Calculated properties

When a C DB (three Si back bonds) with the DB atom replaced by P near the interface of SiO2 on the (0001) and (000-1) faces of 4H-SiC (0.9 Å into the 4H-SiC from its (000-1) carbon-face interface with SiO2 (interface 2)) is calculated with HSE06 hybrid DFT (remark: one site in one model; not checked against measurements), the passivation reaction energy (negative if exothermic) exchanging atoms with black P and graphite (Fermi level at mid-gap of 4H-SiC) is -1.11 eV.